{"formula": "ordered W0.5Mo0.5Ge2", "sg": "No. 65", "xc": "DFT (r2SCAN)", "lattice constant a [Å]": 4.696, "lattice constant b [Å]": 8.184, "lattice constant c [Å]": 4.698}
{"formula": "Cu8 Ga6 Ni1", "sg": "No. 148", "xc": "DFT (r2SCAN)", "lattice constant a [Å]": 6.898, "lattice constant c [Å]": 14.92, "density [g/cm³]": 7.982, "mean distance to the nearest neighbour [Å]": 2.466, "shortest distance between two atoms [Å]": 2.463}
{"formula": "La4 Sc1", "case": "(110)-oriented film, about 8 Å thick ({100} on the underlying cubic axes)", "xc": "DFT-PBEsol", "lattice constant a [Å]": 5.104, "lattice constant b [Å]": 24.32, "mean distance to the nearest neighbour [Å]": 3.308, "height between the outermost atoms [Å]": 4.793}
{"formula": "W4Ni9", "sg": "R-3m", "xc": "DFT (r2SCAN)", "lattice constant a [Å]": 4.625, "lattice constant c [Å]": 25.06, "density [g/cm³]": 13.56, "mean distance to the nearest neighbour [Å]": 2.386, "shortest distance between two atoms [Å]": 2.295}
{"formula": "TiTa3O6", "sg": "R-3", "case": "S substituting for O (4-fold site), 1 in 24", "xc": "DFT (r2SCAN)", "lattice constant a [Å]": 7.970, "lattice constant c [Å]": 14.55, "mean distance from the doped site to its 4 nearest neighbours [Å]": 2.451, "change in volume per atom [%]": 1.743}
{"formula": "Au2 Sn1 Sr1 Zn1", "sg": "No. 119", "case": "Co replacing Zn (CoZn), 1 in 5", "xc": "DFT (r2SCAN)", "lattice constant a [Å]": 4.412, "lattice constant c [Å]": 11.83, "mean distance from the doped site to its 4 nearest neighbours [Å]": 2.815, "change in volume per atom [%]": -0.712}
{"formula": "Pb1 Pd1 Ti1", "sg": "No. 216", "case": "Ga replacing Pb (GaPb), 1 in 8", "xc": "DFT (r2SCAN)", "lattice constant a [Å]": 6.232, "mean distance from the doped site to its 4 nearest neighbours [Å]": 2.584, "change in volume per atom [%]": -1.729}
{"formula": "C4 Mo2 Ti1 Zr1", "sg": "No. 2", "case": "Nb replacing Zr (NbZr), 1 in 4", "xc": "DFT (r2SCAN)", "lattice constant a [Å]": 3.101, "lattice constant b [Å]": 5.413, "lattice constant c [Å]": 5.447, "mean distance from the doped site to its 6 nearest neighbours [Å]": 2.224, "change in volume per atom [%]": -0.915}